DFT results

amorphous SiO2 surface with an OH density of 4.1 nm⁻², etch step (*O)3Si(OH) + HI(g) → (*O)3SiI + H2O(g) (HI replacing OH), site with one Si atom initially bonded to four O atoms (1.59, 1.61, 1.64, 1.65 Å), 1.45 nm² surface cell by HSE06-D3(BJ)//r²SCAN+rVV10 (remark: r2SCAN+rVV10 missed its lab check on barriers; a lower path may exist; one patch of a glass that a learned potential made; one site of one small amorphous model; the surface is metastable, as it has a lower form) => activation barrier (from the adsorbed state) 1.56 eV, transition-state energy (relative to the separated reactants) 1.13 eV, reverse barrier (from the adsorbed products) 1.10 eV
otherwise H-passivated Si(111) surface, reaction SiH2Cl2(g) → SiHCl2* + H* (dissociative adsorption) at two neighbouring top atoms (bare Si and bare Si), 1.15 nm² surface cell by RPBE//r²SCAN+rVV10 (remark: r2SCAN+rVV10 missed its lab check on barriers) => activation barrier (from the adsorbed state) 0.12 eV, transition-state energy (relative to the separated reactants) 0.29 eV, reverse barrier 2.15 eV, overall barrier (largest rise from any state to a later one) 0.29 eV